{"compound": "a-InGaZnO4 obtained at a quenching rate of 3 K ps⁻¹", "system": "O atom (bonded to 1 In and 2 Ga; 2.98 Å from the defect) at an O vacancy (charge +2; the missing O was bonded to 1 In, 1 Ga and 2 Zn; nearest metals Zn at 2.1 Å, In at 2.2 Å, Zn at 2.3 Å, Ga at 2.6 Å and Ga at 3.6 Å)", "method": "LAK on r2SCAN geometries", "remark": "such values missed their lab check; a learned potential made the glass; includes a lasting rearrangement of the glass", "quadrupole coupling C_Q of ¹⁷O [MHz]": 5.49}